Experiment gives ZnPtF6 (R-3) a density of 6.31 g/cm³ (LiSbF6 type, powder). ZnPtF6 (space group R-3) was studied in DFT-r2SCAN, where its density equals 6.32 g/cm³, its energy above competing phases equals -85 meV/atom and its cohesive energy equals 3.51 eV/atom.